First-principles data

bare Ru(0001), ordered monolayer of the phosphonic acid C12H24F3O3P (R-PO(OH)2 → RPO3H* + ½ H2, R = 12,12,12-trifluorododecyl), 3.17 molecules per nm², 1 per cell; rev-vdW-DF2 (remark: this kind of calculation missed its lab check; such tilts were far too large); inclination of the molecular tails to the surface normal 53 °
amorphous HfO2 on single-layer WSe2, O atom (bonded to 2 Hf at 1.93 to 1.99 Å with an angle of 109°; 0.0 Å from the defect's centre; 1.5 Å into the amorphous HfO2 from the interface) at an O dangling bond (backed by two Hf) (charge -1; 1.5 Å into the amorphous HfO2 from the interface) in a stack; r2SCAN ΔSCF on HSE06+D3(BJ) geometries (remark: atoms' shifts narrowly missed their lab check; one small model of the interface); O 1s binding energy shift relative to the average inside the defect-free amorphous HfO2 -1.19 eV